{"compound": "NaSbSe2", "space_group": "R-3m", "measured": "NaSbSe2 (Fm-3m): band gap = 1.3 eV (298 K, approximate)", "method": "HSE06 hybrid DFT", "theoretical direct band gap [eV]": 1.451}
{"compound": "anti-rutile Ti2N", "method": "rev-vdW-DF2", "density of electronic states g(E) within roughly 0.2 eV on either side of the Fermi level [states/eV per atom]": 0.481}